Compound & System & Method & Remark & Thermochemical threshold energy at 0 K [eV] \\
\hline
gas-phase dissociative electron attachment e⁻ + SiH(OMe) → SiH⁻ + OCH3 & - & r2SCAN-D4//ωB97X-D3(BJ) & not checked against measurements & 2.94 \\
polar dissociation of an isolated CF$_3$CH$_2$OCF$_2$CHF$_2$ molecule to CF$_3$CH$_2$OCF$_2$⁺ and CHF$_2$⁻ by electron impact & parent molecule: 1,1,2,2-tetrafluoroethyl 2,2,2-trifluoroethyl ether & B2GP-PLYP-D3(BJ)//ωB97X-D3(BJ) & not checked against measurements & 10.89 \\
reaction GeF(NH$_2$)(g) + e⁻ → GeF(g) + NH$_2$⁺(g) + 2e⁻ & - & ωB97M-V//ωB97X-D3(BJ) & not checked against measurements & 14.97 \\
gas-phase dissociative ionization e⁻ + HfI(NMe2)3 → Hf(NMe2)3⁺ + I + 2 e⁻ & - & ωB97M-V//ωB97X-D3(BJ) & not checked against measurements & 9.48 \\